non-crystalline Ti<sub>0.85</sub>Ba<sub>0.15</sub>O<sub>x</sub>
functional: r2SCAN
remark: a learned potential made the glass
total dielectric constant (electronic + ionic): 25.1

non-crystalline Se<sub>0.42</sub>As<sub>0.39</sub>S<sub>0.19</sub>
functional: r2SCAN
remark: a learned potential made the glass
total dielectric constant (electronic + ionic): 9.77

non-crystalline B<sub>0.68</sub>Ge<sub>0.16</sub>Si<sub>0.16</sub>O<sub>x</sub>
functional: r2SCAN
remark: a learned potential made the glass
total dielectric constant (electronic + ionic): 4.00

non-crystalline HfSiO<sub>x</sub> (Hf:Si = 58:42)
functional: r2SCAN
remark: a learned potential made the glass
total dielectric constant (electronic + ionic): 10.9

non-crystalline ZrGeTeO<sub>x</sub> (Zr:Ge:Te = 32:5:63)
functional: r2SCAN
remark: a learned potential made the glass
total dielectric constant (electronic + ionic): 19.8

non-crystalline Se<sub>0.72</sub>Ge<sub>0.22</sub>Sb<sub>0.06</sub>
functional: r2SCAN
remark: a learned potential made the glass
total dielectric constant (electronic + ionic): 10.3

non-crystalline germanium-sulfur (50 at.% Ge and 50 at.% S)
functional: r2SCAN
remark: a learned potential made the glass
total dielectric constant (electronic + ionic): 19.7

amorphous In92Ge8 oxide
functional: r2SCAN
remark: a learned potential made the glass
total dielectric constant (electronic + ionic): 17.7

non-crystalline Se<sub>0.57</sub>Sb<sub>0.31</sub>As<sub>0.06</sub>Si<sub>0.06</sub>
functional: r2SCAN
remark: a learned potential made the glass
total dielectric constant (electronic + ionic): 20.4

non-crystalline TiZrO<sub>x</sub> (Ti:Zr = 62:38)
functional: r2SCAN
remark: a learned potential made the glass
total dielectric constant (electronic + ionic): 28.2

amorphous Si39Ge35B26 oxide
functional: r2SCAN
remark: a learned potential made the glass
total dielectric constant (electronic + ionic): 4.41

non-crystalline In<sub>0.41</sub>Sn<sub>0.23</sub>Ga<sub>0.19</sub>W<sub>0.17</sub>O<sub>x</sub>
functional: r2SCAN
remark: a learned potential made the glass
total dielectric constant (electronic + ionic): 14.9

non-crystalline tin indium oxide (In/(Sn+In) = 0.44)
functional: r2SCAN
remark: a learned potential made the glass
total dielectric constant (electronic + ionic): 15.1

non-crystalline La<sub>0.74</sub>Al<sub>0.15</sub>Zr<sub>0.06</sub>Hf<sub>0.05</sub>O<sub>x</sub>
functional: r2SCAN
remark: a learned potential made the glass
total dielectric constant (electronic + ionic): 26.3

non-crystalline Si<sub>0.74</sub>P<sub>0.26</sub>O<sub>x</sub>
functional: r2SCAN
remark: a learned potential made the glass
total dielectric constant (electronic + ionic): 4.19

non-crystalline B<sub>0.53</sub>Al<sub>0.4</sub>Ge<sub>0.07</sub>O<sub>x</sub>
functional: r2SCAN
remark: a learned potential made the glass
total dielectric constant (electronic + ionic): 5.29

non-crystalline Sn<sub>0.46</sub>In<sub>0.27</sub>Zr<sub>0.27</sub>O<sub>x</sub>
functional: r2SCAN
remark: a learned potential made the glass
total dielectric constant (electronic + ionic): 16.7

amorphous Hf88La12 oxide
functional: r2SCAN
remark: a learned potential made the glass
total dielectric constant (electronic + ionic): 19.3

amorphous Ge44Sb17Se39
functional: r2SCAN
remark: a learned potential made the glass
total dielectric constant (electronic + ionic): 21.9

amorphous Ga20Ge14Si12Se54
functional: r2SCAN
remark: a learned potential made the glass
total dielectric constant (electronic + ionic): 11.8

non-crystalline Al<sub>0.44</sub>Hf<sub>0.34</sub>Zr<sub>0.12</sub>Si<sub>0.1</sub>O<sub>x</sub>
functional: r2SCAN
remark: a learned potential made the glass
total dielectric constant (electronic + ionic): 13.7

non-crystalline Si<sub>0.5</sub>La<sub>0.34</sub>B<sub>0.16</sub>O<sub>x</sub>
functional: r2SCAN
remark: a learned potential made the glass
total dielectric constant (electronic + ionic): 10.6

non-crystalline TiZrO<sub>x</sub> (Ti:Zr = 61:39)
functional: r2SCAN
remark: a learned potential made the glass
total dielectric constant (electronic + ionic): 28.9

amorphous Al75Ti25 oxide
functional: r2SCAN
remark: a learned potential made the glass
total dielectric constant (electronic + ionic): 13.0